Simulation summary

Within PBEsol, Li3VO4 in I-42m (remark: doubtful) is found to have a reciprocal of the direction-averaged inverse hole effective mass of 5.882 m0.
Within LDA, SrBi2O4 in C2/m (P = 2 GPa) (remark: doubtful) is found to have a reciprocal of the direction-averaged inverse hole effective mass of 1.668 m0.
NaSe in Cmce was studied in LDA (remark: doubtful: it relaxed to a cell whose proportions differ from the given one's by over 8%), where its reciprocal of the direction-averaged inverse hole effective mass equals 0.276 m0, its polycrystalline shear modulus in the Voigt-Reuss-Hill approximation equals 13.72 GPa, its polycrystalline Young's modulus (Hill) equals 35.86 GPa, its Voigt-Reuss-Hill Poisson ratio ν_VRH equals 0.306 and its isotropic aggregate V_P equals 3.526 km s⁻¹.
RbAlBiH in P3m1 was studied in r2SCAN (remark: doubtful), where its reciprocal of the direction-averaged inverse hole effective mass equals 0.137 m0.